formula, system, functional, remark, "E_t − E_v (+1/0), GaAs [eV]"
As dangling bond (backed by two Ga and one As) with O in place of the As near the interface of Al2O3 on As-terminated GaAs(001), "site in GaAs, distance to interface 2 = 1.2 Å, lower (001) face with As termination, next to Al₂O₃", HISS, one site in one model; the defect moves or rebonds away from this site; a nearby site is lower; a lower state of another sort isn't counted; includes a wider rearrangement of the stack; the same calculation in HSE06 missed its lab check, 0.19